DFT results

We ran DFT (PBEsol) on Hg4ZnSeTe4 (I-4m2) (-2% biaxial strain in the (001) plane) and found that its calculated band gap is 0.00 eV. When In$_3$ScS$_6$ (R32) (ordering with R32 symmetry, 50% of pairs unlike) is calculated with TM (remark: doubtful), the hole mass (harmonic mean over directions) is 0.904 m_e. When TbBa$_2$SbO$_6$ (Fm$\bar{3}$m) is calculated with r²SCAN0, the calculated band gap is 5.33 eV. We ran DFT (PBEsol) on LuGaO$_3$ (R3m) (remark: without LO-TO splitting) and found that its highest zone-center phonon is 676 cm-1. We ran HSE06+D3 on AlGa$_7$TeSe$_7$ (P3m1) and found that its calculated smallest direct gap is 1.473 eV. When Y$_3$SiN (Pm$\bar{3}$m) is calculated with SevenNet-l3i5 (machine-learned potential), the formation energy is -1.00 eV/atom. When PbNi$_5$Si (P4/mmm) (keeping the Ni$_5$GeSi lattice) is calculated with HSE06 hybrid DFT, the density of states within about 0.2 eV of the Fermi level is 0.124 states/eV per atom. We ran DFT (PBEsol) on wurtzite CdTe (P6$_3$mc) (+3% shear, axes [0001] and [11$\bar{2}$0]) and found that its hole mass (harmonic mean over directions) is 0.169 m_e, its energy relative to the unstrained cell is 1.110 meV/atom and its shear stress is 0.355 GPa. Experiment gives unstrained CdTe (zincblende, F-43m) a hole mass of 0.75 m_e (300 K). When Mg$_3$Be$_2$Se$_2$Te$_3$ (R3m) (keeping the Be$_2$Cd$_3$Se$_2$Te$_3$ lattice) is calculated with HSEsol, the calculated band gap is 2.08 eV. When CoGe (P6$_3$/mmc) (input structure in space group P63/mmc) is calculated with RPA@r²SCAN, the energy relative to the C2/m structure is 55.46 meV/atom. We ran sX-LDA on CrCdTlI$_6$ (P312) and found that its calculated band gap is 0.98 eV. We ran TASK on SnBi4S7 (Cm) and found that its calculated band gap is 1.26 eV. We ran MS1 on Rh$_6$NbTa (P4/mmm) and found that its reflectance at 589 nm is 62.35 %, its refractive index at 589 nm is 5.496, its extinction coefficient at 589 nm is 4.025, its refractive index at 193 nm is 0.911 and its extinction coefficient at 193 nm is 2.384. We ran r²SCAN+D3(BJ) on FeMnSe$_2$ (P$\bar{4}$m2) ([001] axis strained uniaxially by +1.5%) and found that its magnetic moment is 1.02 μB/atom. We ran r2SCAN meta-GGA on CO$_2$ (P4$_2$/mnm) (P = 2 GPa) and found that its calculated smallest direct gap is 7.917 eV. We ran MACE-MPA-0 (machine-learned potential) on Sr3V2O8 (R-3m) (-0.75% uniaxial strain along [1-100]) and found that its energy relative to the unstrained cell is 0.190 meV/atom and its uniaxial stress, positive in tension is -0.552 GPa. We ran r2SCAN meta-GGA on Ge$_4$STe$_3$ (R3m) and found that its calculated band gap is 0.36 eV. We ran r2SCAN meta-GGA on ScY$_3$O$_6$ (R3) ([0001] axis strained uniaxially by -0.8%) and found that its electron effective mass is 0.74 m_e. We ran DFT (PBEsol) on Ti$_4$N$_3$O (Cmmm) and found that its density of states within about 0.2 eV of the Fermi level is 0.393 states/eV per atom. When a two-dimensional crystal of MoTaS$_2$Se$_2$ is calculated with DFT-LDA, the density of states within about 0.2 eV of the Fermi level is 0.543 states/eV per atom. When Hg2Be4Se3Te3 (P3m1) is calculated with DFT (PBEsol), the calculated band gap is 0.00 eV. When Co$_2$Na$_5$S$_4$Br (I4mm) is calculated with optPBE-vdW, the calculated smallest direct gap is 0.607 eV. When Hg3Zn2S5 (I-4m2) (+0.5% uniaxial strain along [001]) is calculated with HSE06 hybrid DFT, the lattice constant a is 4.014 Å, the lattice constant c is 29.11 Å, the density is 6.322 g/cm³, the mean distance to the nearest neighbour is 2.446 Å, the shortest distance from S to its first shell of neighbours is 2.375 Å and the longest distance from S to its first shell of neighbours is 2.555 Å. When TiGeSi2O8 (Pm) is calculated with r2SCAN meta-GGA, the electron effective mass is 1.12 m_e. We ran DFT (PBEsol) on Pt$_3$Zr$_2$Mg$_2$ (R$\bar{3}$m) and found that its formation energy is -0.85 eV/atom. We ran r²SCAN+D3(BJ) on C$_7$H$_{13}$Cl$_2$N (P2$_1$2$_1$2$_1$) (P = 2 GPa) and found that its lowest optical phonon at the zone centre (negative if imaginary) is 28.63 cm⁻¹. We ran r2SCAN meta-GGA on WTa6 (I4/mmm) (on the lattice of WMo6) and found that its mean distance to the nearest neighbour is 2.725 Å and its mean distance from the Ta site to its 8 nearest neighbours is 2.739 Å. When GaIr$_2$YCa (Imm2) is calculated with r2SCAN meta-GGA, the calculated band gap is 0.00 eV. When Ni$_2$WSi$_2$ (I4/mmm) is calculated with r2SCAN meta-GGA, the volume is 12.3 Å³/atom. When BiBaS$_3$ (P$\bar{1}$) is calculated with DFT (PBEsol), the density of states within about 0.2 eV of the Fermi level is 0.193 states/eV per atom. We ran r2SCAN meta-GGA on α-Cu$_2$BaSe$_2$ and found that its median energy of the optical transitions is 4.291 eV. When In$_2$Cu$_2$AgAu (P3m1) is calculated with PET-OMat-S (machine-learned potential), the volume is 17.4 Å³/atom.